[DFT (r2SCAN)] RuB2 [Pmmn], (100) surface, 8.5 Å film: work function = 5.05 eV